{"compound": "W2Ru3Al3", "space_group": "P-6m2", "method": "r²SCAN", "computed E_gap [eV]": 0.00}